Simulation summary

| formula | space group | system | theory | remark | result |
|---|---|---|---|---|---|
| amorphous SiO2 with 4.1 OH per nm² | - | (ethylcyclopentadienyl)(pyrrolyl)ruthenium adsorbed on a full inhibitor layer of bis(dimethylamino)dimethylsilane (bound by SiMe2(NMe2)2 + H* → SiC4H12N* + C2H7N; 2.1 per nm²), 1.45 nm² cell, gas at 10 Pa | transition-state theory on r²SCAN+rVV10 | not checked against measurements; one patch of a glass that a learned potential made; the slab has a lower form; with estimated vibrations | log10 of the equilibrium fractional coverage by the intact molecule, ignoring reactions (250 °C) -8.4 |
| (001)Si/SiO2 structure (model no. 2) | - | Si atom (bonded to 1 O at 1.65 Å and 3 Si at 2.32 to 2.41 Å; 4.0 Å from the defect's centre; 2.7 Å into the Si from the interface) at a regular Si-Si bond with added H (charge -1; 1.6 Å into the Si from the interface) in a stack | HSE06 ΔSCF | atoms' shifts narrowly missed their lab check; one small model of the interface; the frozen core made Si's shifts 12% too large in test molecules | core-level Si 2p binding-energy shift (relative to the mean line inside the Si without the defect) 0.38 eV |
| CHOH* → CH* + OH* on Si-terminated NbSi2(10-12) | - | - | harmonic transition-state theory on RPBE//rev-vdW-DF2 | the surface itself rearranges | log10 of the forward rate constant in s⁻¹ (200 °C) 8.8; log10 of the forward rate constant in s⁻¹ (300 °C) 9.6; log10 of the forward rate constant in s⁻¹ (400 °C) 10.2 |
| the gas-phase dissociation SH(OEt) → S(OEt) + H | - | - | PBE0-D3(BJ)//ωB97X-D3(BJ) | not checked against measurements | bond dissociation energy at 0 K 3.14 eV |
| a-InGaO (In:Ga = 1:2) | - | O atom (bonded to 3 In and 1 Ga; to 2 In and 1 Ga without the defect; 2.81 Å from the defect) at an O vacancy holding one H (charge +1; as H on metal; the missing O was bonded to 4 In; nearest metals In at 2.1 Å, In at 2.2 Å, In at 2.3 Å, Ga at 3.3 Å and In at 3.6 Å) | LAK on r²SCAN geometries | such values missed their lab check; a learned potential made the glass | quadrupole coupling C_Q of ¹⁷O 5.04 MHz |
| a 6-atom Al cluster on Si(111), with one CH3 on each top Si atom | - | lowest heaped or upright form | r²SCAN+rVV10 | - | shortest Al-Al distance within the cluster 2.56 Å; shortest distance to a surface H atom 3.15 Å; net Bader charge on the cluster 0.05 e; net Hirshfeld spin moment on the cluster 0.2 μB; adhesion energy against the free cluster frozen in this shape (positive if bound) 0.47 eV |
| elementary step RhF2* + H* → RhF* + HF* on Al/Rh-terminated RhAl(110) | - | - | rev-vdW-DF2 | this method missed its lab check; only an estimate, as no saddle converged; further bonds break past the saddle | activation barrier from the separately adsorbed reactants 1.45 eV |
| parallel bilayer of H-MoTe2 midway between AbA BcB and AbA CaC stacking | - | under a vertical pressure of 2 GPa, sites lettered from the bottom, anions in capitals | r²SCAN+rVV10 | not checked against measurements | energy (enthalpy) relative to AbA BcB stacking 35.78 meV per unit cell; interlayer spacing between the facing atomic planes 3.427 Å |
| amorphous In-Ga-Zn oxide (In:Ga:Zn = 4:1:1) | - | O atom (bonded to 2 Ga and 1 Zn at 1.85 to 1.99 Å), defect-free, quenched sample 1 | HSE06 on r²SCAN geometries | such values missed their lab check; a learned potential made the glass | quadrupole coupling C_Q of ¹⁷O 5.70 MHz |
| a 4-layer stack of BN in Ab Bc Ab Bc stacking | - | sites lettered from the bottom, anions in capitals, doped by two symmetric gates, carriers at 300 K, atoms held fixed, steps are vacuum above minus below, each extrapolated to the plane midway between the outermost atoms | rev-vdW-DF2 | the same calculation in r2SCAN+rVV10 missed its lab check | electrostatic potential step with 3×10¹³ holes per cm² 18.3 mV; electrostatic potential step with 1×10¹³ holes per cm² 51.5 mV; electrostatic potential step with 0.3×10¹³ holes per cm² 94.8 mV; electrostatic potential step with no carriers 133.6 mV |
| InGaZnO4 | P2/m | Au on Ga's site, with its cations ordered, net spin 1 μB at charge +1 and 0 μB at charge 0 | DFT-r2SCAN | such values missed their lab check | effective phonon energy (charge +1, along the +1/0 configuration coordinate) 26 meV; relaxation energy (charge 0, from the geometry of charge +1) 0.72 eV; Huang Rhys factor (charge 0, from the geometry of charge +1) 20; effective phonon energy (charge 0, along the +1/0 configuration coordinate) 27 meV; emission width at 0 K (electron capture at charge +1) 0.42 eV |
| gas-phase dissociation SiH3(SiMe3) → SiH3 + SiMe3 | - | - | r²SCAN-D4//ωB97X-D3(BJ) | not checked against measurements | bond dissociation energy at 0 K 3.10 eV |
| rock salt AlN with In on 25% of the cation sites | - | stress-free, one quasi-random Al36In12N48 cell | HSE06 on r²SCAN+rVV10 geometries | the same calculation in r2SCAN+rVV10 missed its lab check | energy relative to the wurtzite phase 534.6 meV per formula unit |
| gaseous GaMeBr⁻ | - | anion of: bromo(methyl)gallium | ωB97M-V//ωB97X-D3(BJ) | - | ground-state spin multiplicity 1 |
| gas-phase reaction SnH3(nPr) → SnH4 + propene | - | - | transition-state theory on ωB97M-V//PBE0-D3(BJ) | not checked against measurements | log10 of the high-pressure rate constant in s⁻¹ (200 °C) -23.3; log10 of the high-pressure rate constant in s⁻¹ (300 °C) -16.8; log10 of the high-pressure rate constant in s⁻¹ (400 °C) -12.3 |
| amorphous HfO2 with 6.7 OH per nm² | - | reaction O-H* + HfCp2Cl2 → O-Hf(C5H5)Cl2* + CpH (HfCp2Cl2 = dichlorobis(cyclopentadienyl)hafnium) at a full inhibitor layer of (dimethylamino)trimethylsilane (bound by SiMe3(NMe2) + H* → SiC3H9* + C2H7N; 2.5 per nm²), 1.19 nm² cell | HSE06-D3(BJ)//r²SCAN+rVV10 | not checked against measurements; one patch of a glass that a learned potential made; other bonds change too | reaction energy (from the separated reactants to the adsorbed products) 1.25 eV; reaction energy (from the separated reactants to the separated products) 0.89 eV |
| B3 aluminum monophosphide | - | Be atom occupying an Al lattice site, charge -1 | DFT-PBEsol | - | on-site force constant of Be (in any direction) 7.4 eV/Å² |
| reaction Mo(N(CH3)2)* + H* → Mo* + HN(CH3)2* on Si-terminated Mo3Si(110) | - | - | harmonic transition-state theory on r²SCAN+rVV10//rev-vdW-DF2 | the same calculation in rev-vdW-DF2 missed its lab check on barriers; the saddle is only one stage's, and another may be higher; DFT didn't follow the whole path | log10 of the forward rate constant in s⁻¹ (200 °C, per site at unit coverages) -1.9; log10 of the forward rate constant in s⁻¹ (300 °C, per site at unit coverages) 0.9; log10 of the forward rate constant in s⁻¹ (400 °C, per site at unit coverages) 2.9; log10 of the backward rate constant in s⁻¹ (300 °C, per site at unit coverages) 4.1 |
| rutile-structured TiO2 with 2 gallium substituted for titanium and 1 missing oxygen atom per 8 formula units | - | lowest arrangement found, (110) film clamped to the lattice of IrO2, space group P1, the ideal rutile cell's axes a ≤ b, single domain at 0 K and fixed strain | DFT (LDA) | the same calculation in r2SCAN+rVV10 missed its lab check; for one orientation of the dopants; the cell is polar, so this may be a frozen ferroelectric's response; r2SCAN+rVV10 missed a lab check of how strain shifts anatase's soft mode; undoped rutile TiO2 comes out much too soft | polarization induced by 1 MV/cm (normal to the film, in the softer sense) 8.14 μC/cm²; energy density stored at 1 MV/cm (normal to the film, in the softer sense) 4.47 J/cm³ |
| Zn segregated at the Σ5 (210)[001] symmetric tilt grain boundary in bcc Mo | - | one solute atom per 0.89 nm² | DFT-PBEsol | the same calculation in r2SCAN missed its lab check | segregation energy from a substitutional site in bulk Mo (negative if bound) (most stable site) -0.56 eV |
| OSiO* → SiO* + O* on Al/Sc-terminated Al3Sc(111) | - | - | harmonic transition-state theory on r²SCAN+rVV10//rev-vdW-DF2 | the same calculation in rev-vdW-DF2 missed its lab check on barriers | log10 of the forward rate constant in s⁻¹ (200 °C) 9.3; log10 of the forward rate constant in s⁻¹ (300 °C) 9.9; log10 of the forward rate constant in s⁻¹ (400 °C) 10.2; log10 of the backward rate constant in s⁻¹ (300 °C, per site at unit coverages) 7.9 |
| wurtzite gallium mononitride | P6_3mc, No. 186 | Ga-on-N antisite, net spin 2 μB at charge +2 and 3 μB at charge +1 | DD-r²SCAN | - | mass-weighted displacement ΔQ between the charge states (+2/+1) 2.76 amu^½ Å; largest displacement of an atom between the charge states (+2/+1) 0.28 Å |
| the transition state for diffusion of N into the Si-terminated hexagonal MoSi2(10-11) surface | - | 1.4 N atoms/nm², between its most stable site on the surface and that up to 2.15 Å deep | rev-vdW-DF2 | - | largest displacement of a host atom 1.01 Å; strain energy of the host lattice 0.89 eV |
| the reaction C2H5* → CH3CH* + H* on Cu(111) | - | - | r²SCAN+rVV10//rev-vdW-DF2 | the same calculation in rev-vdW-DF2 missed its lab check | activation barrier from the adsorbed reactant 1.09 eV |